Simulation summary

B19 TiPt in Pmma, +1% biaxial strain in the (001) plane / PBEsol / density of electronic states g(E) within roughly 0.2 eV on either side of the Fermi level: 1.020 states/eV per atom / mean Fermi speed: 3.336 10⁵ m/s / energy relative to the unstrained structure: 3.860 meV/atom / average in-plane stress (tensile positive): 3.848 GPa
Ru$_3$AuAl$_4$ in Pmmm / r²SCAN / density of electronic states g(E) within roughly 0.2 eV on either side of the Fermi level: 0.199 states/eV per atom
BaSrPt in I4mm, on the lattice of BaSrCu / r2SCAN+rVV10 / density of electronic states g(E) within roughly 0.2 eV on either side of the Fermi level: 0.585 states/eV per atom
NbPdGe in I4mm / r²SCAN / density of electronic states g(E) within roughly 0.2 eV on either side of the Fermi level: 0.654 states/eV per atom / mean Fermi speed: 3.548 10⁵ m/s / intraband plasma frequency ω$_p$ (isotropic average): 4.312 eV / bare in-plane plasma frequency ω$_p$,ab: 4.824 eV / Drude plasma energy ħω_p along the c axis: 3.040 eV / direction-averaged ρλ: 12.22 10⁻¹⁶ Ω m²
Mg2ScPb in P4/mmm, on the lattice of Mg2ScSn / MVS / density of electronic states g(E) within roughly 0.2 eV on either side of the Fermi level: 0.341 states/eV per atom / mean Fermi speed: 6.800 10⁵ m/s
ordered Sr$_{0.5}$Ca$_{0.5}$AuGa in P$\bar{3}$m1 / HSE06 / density of electronic states g(E) within roughly 0.2 eV on either side of the Fermi level: 0.437 states/eV per atom
Ti$_3$Mo$_5$ in Im$\bar{3}$m / r2SCAN+SOC / density of electronic states g(E) within roughly 0.2 eV on either side of the Fermi level: 1.289 states/eV per atom
La$_4$Cd$_3$Ga in R$\bar{3}$m, in the La$_4$Zn$_3$Ga lattice / r2SCAN+SOC / density of electronic states g(E) within roughly 0.2 eV on either side of the Fermi level: 1.128 states/eV per atom
ZrCoZn in Cmcm, +0.8% uniaxial deformation along [001] / r²SCAN / density of electronic states g(E) within roughly 0.2 eV on either side of the Fermi level: 0.545 states/eV per atom / energy relative to the unstrained structure: 0.496 meV/atom / uniaxial normal stress (compression negative): 1.265 GPa
δ-Pd2Al3 in P-3m1, at 1.5 GPa / LDA / density of electronic states g(E) within roughly 0.2 eV on either side of the Fermi level: 0.225 states/eV per atom
Sc$_4$ZrRh in P4/mmm / TM / density of electronic states g(E) within roughly 0.2 eV on either side of the Fermi level: 1.284 states/eV per atom
corundum V$_2$O$_3$ in R$\bar{3}$c, (11$\bar{2}$0) biaxial strain, ε = +1% / r²SCAN / density of electronic states g(E) within roughly 0.2 eV on either side of the Fermi level: 0.466 states/eV per atom / degree of spin polarisation around E$_F$: 100 % / largest local magnetic moment (spin contribution): 1.652 μB; vs lab value: unstrained V2O3 (R-3c): ordered moment 1.2 μB (for V)
Ba$_2$Cu$_3$S$_5$ in Cmmm, (001) biaxial strain, ε = +1% / r²SCAN / density of electronic states g(E) within roughly 0.2 eV on either side of the Fermi level: 0.330 states/eV per atom / energy relative to the unstrained structure: 2.393 meV/atom / average in-plane stress (tensile positive): 1.576 GPa
W$_2$IrPt in Pmmm / r²SCAN / density of electronic states g(E) within roughly 0.2 eV on either side of the Fermi level: 0.530 states/eV per atom / mean Fermi speed: 5.007 10⁵ m/s / intraband plasma frequency ω$_p$ (isotropic average): 5.847 eV / direction-averaged ρλ: 9.837 10⁻¹⁶ Ω m²
GeSiCSn in P3m1, P = 10 GPa / PBEsol / density of electronic states g(E) within roughly 0.2 eV on either side of the Fermi level: 0.069 states/eV per atom
AlP in P$\bar{6}$m2 / HSE06 / density of electronic states g(E) within roughly 0.2 eV on either side of the Fermi level: 0.234 states/eV per atom / mean Fermi speed: 14.06 10⁵ m/s
Zr$_2$Ni$_2$Sn in Cmmm, (010) biaxial strain, ε = +1.5% / HISS / density of electronic states g(E) within roughly 0.2 eV on either side of the Fermi level: 0.441 states/eV per atom / energy relative to the unstrained structure: 6.499 meV/atom / average in-plane stress (tensile positive): 3.760 GPa
InGa$_3$N$_3$As in Cm / TASK / density of electronic states g(E) within roughly 0.2 eV on either side of the Fermi level: 0.025 states/eV per atom
ordered AgGa$_{1.5}$Al$_{1.5}$ in R32 / HSE06 / density of electronic states g(E) within roughly 0.2 eV on either side of the Fermi level: 0.356 states/eV per atom
VPt$_2$S$_6$ in C2/m, in the SnPt$_2$S$_6$ lattice / LDA / density of electronic states g(E) within roughly 0.2 eV on either side of the Fermi level: 0.510 states/eV per atom / degree of spin polarisation around E$_F$: 87.45 % / largest local magnetic moment (spin contribution): 1.102 μB
PtNi$_2$Si$_4$ in R$\bar{3}$m, P = 3 GPa / HSEsol / density of electronic states g(E) within roughly 0.2 eV on either side of the Fermi level: 0.204 states/eV per atom
TaPt$_2$ in Cmcm / PBEsol / density of electronic states g(E) within roughly 0.2 eV on either side of the Fermi level: 0.446 states/eV per atom / intraband plasma frequency ω$_p$ (isotropic average): 4.151 eV / direction-averaged ρλ: 15.92 10⁻¹⁶ Ω m²
TcNiPdSe6 in P312 / PBEsol+SOC (remark: doubtful: a missing or small moment may come from starting with too little spin, or none) / density of electronic states g(E) within roughly 0.2 eV on either side of the Fermi level: 0.849 states/eV per atom / largest local magnetic moment (spin contribution): 0.058 μB / maximum absolute local orbital moment: 0.002 μB
PbSi$_3$CGe$_3$ in Amm2 / r²SCAN / density of electronic states g(E) within roughly 0.2 eV on either side of the Fermi level: 0.236 states/eV per atom